Task: estimate the r²SCAN+rVV10 result for the reaction Mo(CO)6 → Mo(CO)5* + CO on hydroxylated α-cristobalite SiO2(101) (4.9 single silanols/nm²) (lateral cell area: 1.63 nm²) (remark: not checked against measurements).
Answer: ΔE, separated reactants → adsorbed products 0.25 eV, overall energy change of reaction from isolated reactants to isolated products 0.44 eV and energy cost of desorbing the volatile by-product 0.19 eV

Task: estimate the rev-vdW-DF2//r²SCAN+rVV10 result for the reaction MoO2Br2 → MoO2Br* + Br* at a full inhibitor layer of (dimethylamino)trimethylsilane (bound by SiMe3(NMe2) → SiC5H14N* + ½ H2; 2.0 per nm²) on W (110), bare (lateral cell area: 1.48 nm²) (remark: not checked against measurements).
Answer: ΔE, separated reactants → adsorbed products -3.69 eV